First-principles data

| Formula | Symmetry | Theory | Calculated Eg (direct) [eV] |
|---|---|---|---|
| In3GaSb2Se4 | R3m | r2SCAN+rVV10 | 0.26 |